orthorhombic GdAsTe (Pnma, #62) was studied in r2SCAN+rVV10, where its largest spin moment within a sphere equals 7.05 μB and its best other order less best altermagnet equals -4.2 meV per magnetic atom. Within r2SCAN+U, CsVF3 (Pm-3m) is found to have a mean Bader basin volume (Cs) of 28.2 Å³, a mean Bader basin volume (V) of 10.6 Å³ and a mean Bader basin volume (F) of 13.3 Å³.